First-principles data

crystal & system & method & remark & (0/-) defect level below the bottom of the conduction band [eV] & (-/2-) defect level below the bottom of the conduction band [eV] & (0/-) defect level above the top of the valence band [eV] & (-/2-) defect level above the top of the valence band [eV] \\
\hline
interstitial oxygen in low-density amorphous InGaZnO4 (5.24 g/cm³) & at a site where it rests at charge 0 as a peroxide ion, with O bonded to Zn at 1.96 Å, Zn at 2.10 Å, In at 2.23 Å, and O bonded to Zn at 2.01 Å, In at 2.32 Å & HSE06 & a learned potential made the glass; not checked against measurements, and a related check on crystals missed; a single hole may be bound too weakly; one site in one model & 0.61 & 1.30 & 2.05 & 1.36 \\